First-principles data

Calculations on Nb3MoS8 in Pmm2 (uniaxial strain ε = +1% along [001]) with GFN1-xTB (tight binding) (remark: doubtful: it relaxed to a cell whose proportions differ from the given one's by over 8%) yield a near-Fermi-level density of states (DOS, window half-width ≈ 0.4 eV) of 0.715 states/eV per atom, an E(ε) − E(0) of 0.537 meV per atom and an applied uniaxial stress (σ > 0 for tension) of 0.953 GPa.
Calculations on HfTi5N6 in C2/m (+1.6% uniaxial strain along [100], other dimensions held) with AM05 yield a near-Fermi-level density of states (DOS, window half-width ≈ 0.4 eV) of 0.400 states/eV per atom.
With DFT (PBE), we obtain for NaO in P6_3/mmc (remark: doubtful) a near-Fermi-level density of states (DOS, window half-width ≈ 0.4 eV) of 1.792 states/eV per atom.
With DFT (PBE), we obtain for WVO4 in Pmma (treated as non-magnetic) a near-Fermi-level density of states (DOS, window half-width ≈ 0.4 eV) of 0.593 states/eV per atom.
Calculations on BaHfV2O7 in Imma with DFT (r2SCAN) yield a near-Fermi-level density of states (DOS, window half-width ≈ 0.4 eV) of 0.194 states/eV per atom, a DOS spin polarization near EF of 97.97 % and a maximum atom-resolved spin moment of 1.202 μ_B.
With DFT (PBEsol), we obtain for MgNi2P in Pnma (uniaxial strain ε = -1% along [001]) a near-Fermi-level density of states (DOS, window half-width ≈ 0.4 eV) of 0.388 states/eV per atom, an E(ε) − E(0) of 0.500 meV per atom and an applied uniaxial stress (σ > 0 for tension) of -1.368 GPa.
Calculations on Ru2CoPdSi8 in R-3m with DFT (PBEsol) yield a near-Fermi-level density of states (DOS, window half-width ≈ 0.4 eV) of 0.401 states/eV per atom.
Calculations on PtNi3Ge2Si2 in Pm (+1% uniaxial strain along [010]) with DFT (PBE) yield a near-Fermi-level density of states (DOS, window half-width ≈ 0.4 eV) of 0.302 states/eV per atom.